Crystal & Space group & System & measured & Theory & Remark & Result \\
\hline
Ga$_{3}$Al$_{3}$As$_{2}$Sb$_{4}$ & Cm, no. 8 & -2.4% biaxial strain in (100), no Poisson relaxation & - & MS2 & - & directional harmonic mean hole mass ⟨1/m$_{h}$*⟩⁻¹ 0.212 m_0 \\
KTaS3 & R3c & - & - & PBEsol & doubtful & directional harmonic mean hole mass ⟨1/m$_{h}$*⟩⁻¹ 0.905 m_0 \\
ordered Sn$_{0.5}$Si$_{0.5}$O$_{2}$ & Pmma, no. 51 & - & - & r2SCAN & doubtful & directional harmonic mean hole mass ⟨1/m$_{h}$*⟩⁻¹ 1.638 m_0 \\
ordered IrCl1.5Br1.5 & #6 & - & - & LDA & - & directional harmonic mean hole mass ⟨1/m$_{h}$*⟩⁻¹ 2.594 m_0 \\
diamond (C) & - & - & hole mass 1.1 m_e (diamond, 300 K) & PBE+D3 & - & directional harmonic mean hole mass ⟨1/m$_{h}$*⟩⁻¹ 0.347 m_0 \\
Al$_{2}$Se$_{3}$ & P$\bar{3}$m1, no. 164 & +1.6% axial strain in the [1$\bar{1}$00] direction & - & PBE+D3(BJ) & doubtful: the gap is so narrow that the bands may be inverted & directional harmonic mean hole mass ⟨1/m$_{h}$*⟩⁻¹ 0.378 m_0 \\
ordered Al$_{0.25}$Ga$_{0.75}$N & P$\bar{4}$3m, no. 215 & - & - & WC & - & directional harmonic mean hole mass ⟨1/m$_{h}$*⟩⁻¹ 0.455 m_0 \\
tetragonal BiOBr & P4/nmm & +1.5% uniaxial strain along [100] & - & LDA & doubtful & directional harmonic mean hole mass ⟨1/m$_{h}$*⟩⁻¹ 0.963 m_0 \\
monoclinic HfO$_{2}$ & P2$_{1}$/c, no. 14 & -1% equibiaxial strain in (001) & - & PW91 & doubtful & directional harmonic mean hole mass ⟨1/m$_{h}$*⟩⁻¹ 2.551 m_0 \\
Na2SrSnO4 & P-6m2 & - & - & GLLB-SC & - & directional harmonic mean hole mass ⟨1/m$_{h}$*⟩⁻¹ 2.908 m_0 \\
SnSi7C8 & Pm & - & - & GFN1-xTB (tight binding) & - & directional harmonic mean hole mass ⟨1/m$_{h}$*⟩⁻¹ 1.123 m_0 \\
CsCl-type CsH & Pm-3m & - & - & PBE & - & directional harmonic mean hole mass ⟨1/m$_{h}$*⟩⁻¹ 0.486 m_0 \\
RbGaF$_{4}$ & I$\bar{4}$m2, no. 119 & - & - & revPBE & - & directional harmonic mean hole mass ⟨1/m$_{h}$*⟩⁻¹ 5.207 m_0 \\
α-cristobalite SiO$_{2}$ & P4$_{1}$2$_{1}$2, no. 92 & -1% axial strain in the [110] direction & - & PBE & - & directional harmonic mean hole mass ⟨1/m$_{h}$*⟩⁻¹ 1.977 m_0 \\
ordered Sc$_{0.6}$Ga$_{0.2}$Al$_{0.2}$N & Cm, no. 8 & - & - & PBEsol & - & directional harmonic mean hole mass ⟨1/m$_{h}$*⟩⁻¹ 0.455 m_0; G$_{VRH}$ 139.3 GPa; Young's modulus (Voigt–Reuss–Hill average) 343.6 GPa; ν$_{H}$ 0.233; isotropic aggregate V$_{P}$ 9.072 km s⁻¹ \\
ordered In$_{0.375}$Ga$_{0.5}$Al$_{0.125}$Se & P3m1, no. 156 & under uniaxial strain of +2% in the [1$\bar{1}$00] direction, other dimensions fixed & - & PBE+D3(BJ) & - & directional harmonic mean hole mass ⟨1/m$_{h}$*⟩⁻¹ 0.172 m_0; strain energy E$_{s}$ 2.360 meV atom⁻¹; uniaxial stress (+ tensile, − compressive) 1.516 GPa \\